According to hybrid DFT (HSE06), La2Pt8NiPd in P-6m2 has a volume of 18.1 Å³/atom.